Computed values

r2SCAN meta-GGA gives Ta2Nb2VMoN6 (P-6) a theoretical bandgap energy of 0.0 eV.
DFT (PBEsol) gives MnPdCoCu5 (Pmm2) a D_calc of 9.400 g/cm^3, a mean nearest-neighbor separation of 2.518 Å, a unit-cell edge length a of 3.585 Å, a cell parameter along the b axis of 3.656 Å, a c-axis length of 7.252 Å and a ⟨d_NN⟩ (Cu site, 12-fold coordination) of 2.564 Å.